Simulation summary

- Sc3AlO6 (#36): PBE total magnetic moment per atom 0.0 Bohr magnetons per atom
- CaTaB4 (#191): PBE B_0 191 GPa
- rock-salt erbium monoantimonide: r2SCAN+rVV10 ρ_calc 8.41 g cm⁻³, ΔE vs. competing phases -300 meV per atom, density of states at the Fermi energy 0.11 per eV per atom
- Li2Ti3O6 (Cmc21): r2SCAN+U ρ_calc 3.68 g cm⁻³, ΔE vs. competing phases 79 meV per atom